Simulation summary

formula; system; theory; remark; ¹⁷O quadrupole coupling C_Q (eQV_zz/h) [MHz]
amorphous phase of InGaZnO₄ (270 K/ps quench); "O atom (bonded to 1 In, 1 Ga and 2 Zn; 1.99 Å from the defect) at an O vacancy (charge +2; the missing O was bonded to 1 In and 2 Ga; nearest metals Ga at 1.6 Å, Ga at 2.1 Å, In at 2.3 Å, In at 3.3 Å and Zn at 3.6 Å)"; LAK on r2SCAN geometries; "such values missed their lab check; a learned potential made the glass; includes a lasting rearrangement of the glass"; -2.98